Calculated properties

With r²SCAN, we obtain for tetragonal BeGa₂Ir₃ (P4mm) a shear modulus G of 111 GPa and an elastic modulus of 290 GPa.